Calculated properties

Q: What does r²SCAN on r²SCAN+rVV10 geometries give for an I atom (bonded to H, and to Ru of the surface) of intact adsorbed HI on (2×2)-O/Ru(0001) (0.25 ML, hcp hollow) (at a coverage of 0.99/nm²) (remark: at best metastable, as a reacted form is lower)?
A: The Bader charge of I (ground state) is 0.18 e, the Bader charge of I (with the core hole, counting its charge) is 0.36 e and the adsorbate's gain of Bader electrons with the core hole (which overstates the charge transfer) is 0.71.